First-principles data

gaseous S2⁺, doublet, cation of: disulfur
functional: ωB97X-D3(BJ)
S-S distance: 1.798 Å